Calculations on the recoil ejection of F from the surface of amorphous HfO2 with 6.7 OH per nm², then modified (added HF: 0.8 per nm²) (1.19 nm² slab at 0 K, F launched along the outward normal from 0.48 Å below the top atom, 1 bond to substrate Hf) with r²SCAN molecular dynamics (remark: not checked against measurements; the fragment may still share charge with the slab where its flight was stopped; a learned potential made the glass; from the kinematics of one elastic head-on hit from behind, so not a sputtering threshold) yield a He ion energy required to give the threshold recoil in a head-on elastic collision of 14.8 eV, a Ne ion energy required to give the threshold recoil in a head-on elastic collision of 8.51 eV, an Ar ion energy required to give the threshold recoil in a head-on elastic collision of 9.73 eV, a Kr ion energy required to give the threshold recoil in a head-on elastic collision of 14.1 eV, a Xe ion energy required to give the threshold recoil in a head-on elastic collision of 19.2 eV and an electron beam energy at the knock-on threshold of 68.9 keV.